We ran HSE06 on the Ta_Zr–La_Zr complex in monoclinic zirconium(IV) oxide in P21/c (lowest-energy structure taken separately for each charge) (remark: the supercell may bias an open shell's anisotropy; it may have changed its form; not checked against measurements) and found that its transition level above the valence band top at -2% biaxial strain in the (001) plane (0/-1) is 4.949 eV.